PdTi5 (Cmmm) by r2SCAN+SOC -> V/N 16.5 Å³/atom
Al4AsSb3 (R3m) by DFT (LDA) -> V/N 26.8 Å³/atom
GaAl3PAs3 (Cm) by DFT (r2SCAN) -> V/N 22.2 Å³/atom
Sn2CdO5 (Cmcm) by DFT (PBEsol) -> V/N 14.1 Å³/atom